Calculated properties

crystal; space group; case; theory; remark; result
SrSc2In3 (101) surface; #123; 3.5 Å film; DFT-HSE06; -; calculated band gap 0.00 eV
Ti2VFe; P4/mmm; -; SevenNet-l3i5 (machine-learned potential); -; formation energy -0.26 eV per atom
In2GaPAs2; Pm; Sn substituting for As (site 4 of 4), 1 in 8; HSE03; -; calculated gap between filled and empty levels 0.000 eV
TaMn4Rh; #216; Ti_{Mn}, 1 in 16; DFT (LDA); doubtful: it includes the strain energy of another functional's geometry; substitution energy 0.16 eV